Calculated properties

| Crystal | Symmetry | Case | Functional | Cell volume per atom [Å3/atom] |
|---|---|---|---|---|
| CBrN | Pmmn | +1.6% equibiaxial strain in (010) | r2SCAN+D3(BJ) | 22.2 |
| CuAl3As2S2 | P-4m2 | - | HSE06 hybrid DFT | 20.7 |